DFT results

| Compound | Case | Theory | CQ(⁶⁹Ga) [MHz] | ηQ | Integrated spin magnetization in the atom's Voronoi volume [electrons] | Spin-up minus spin-down s occupation in the atom's PAW sphere [electrons] | Spin-up minus spin-down p occupation in the atom's PAW sphere [electrons] | d-orbital spin population in the atom's PAW sphere [electrons] |
|---|---|---|---|---|---|---|---|---|
| hexagonal GaN | W interstitial defect (W(i)), charge +2, spin 1, about Cs symmetry, nucleus: Ga with 4 N at 1.89 to 2.05 Å and 1 Ga at 2.62 Å, 3.25 Å from the atom with the most spin, mean of 2 alike | hybrid DFT (HSE06) | -28.8 | 0.84 | 0.006 | 0.003 | 0.004 | -0.001 |